First-principles data

With DFT-PBEsol, we obtain for the band of the bend of OH bonded to two Hf (the 5th highest in wavenumber of 5 such; one mode per cell) at the reacting site after the step O-H* + TiCl4 → O-TiCl3* + HCl on HfO2(-111) (monoclinic, hydroxylated, terminal OH 2.3/nm², bridging OH 2.3/nm²) (supercell cross-section 1.3 nm²) (remark: not checked against measurements; the product may have lower forms) an I_IR per cell (E ⊥ surface) of 0.2 km/mol.
With DD-PBE0 on HSE06 geometries, we obtain for the C-Si pair (C_O–Si_Al) in α-alumina in R-3c, No. 167 (charge +2, spin 1/2, about C1 symmetry, nucleus: Si with 5 O at 1.78 to 1.92 Å and 1 C at 1.87 Å, part of the defect, 1.87 Å from the atom with the most spin) a spin density integrated over the atom's Voronoi cell of -0.002 electrons.